CHC* dissociation into CH* and C* on Ru(0001) with 3.9 preadsorbed O atoms per nm², 1.02 nm² surface supercell
functional: rev-vdW-DF2
remark: this method missed its lab check on clean surfaces' barriers
activation barrier from the adsorbed reactant: 1.23 eV
reverse activation barrier from the separately adsorbed products: 0.96 eV
energy of the transition state less that on the clean surface, both relative to the gas: 0.83 eV

COOH* dissociation to CO2* + H* at the (110) surface of molybdenum
functional: r²SCAN+rVV10//rev-vdW-DF2
remark: the same calculation in rev-vdW-DF2 missed its lab check
activation barrier from the adsorbed reactant: 0.79 eV